Computed values

PET-OMat-S (machine-learned potential) gives VRu3 (Pm-3m) a longitudinal wave speed c$_L$ in a polycrystal of 6.268 km/s, a polycrystalline shear wave velocity of 3.365 km/s and a Debye temperature from elastic constants of 467.3 K.
SevenNet-0 (machine-learned potential) gives TaAu$_2$ (Cmmm) a Hill-averaged shear modulus G$_H$ of 36.13 GPa, an E$_{Hill}$ of 101.3 GPa, a ν$_{VRH}$ of 0.402, a longitudinal wave speed c$_L$ in a polycrystal of 3.518 km/s, a polycrystalline shear wave velocity of 1.425 km/s and a Debye temperature from elastic constants of 183.7 K.
TPSS predicts that AgCuBi (I4/mmm) (+2.4% uniaxial strain along [100]) has an electronic DOS in a window of about ±0.2 eV centered on the Fermi energy of 0.455 states/eV per atom.
DFT-LDA gives B$_6$NP$_5$ (Pmm2) (-1.5% biaxial strain in the (001) plane) an electron effective mass m* of 0.40 m0.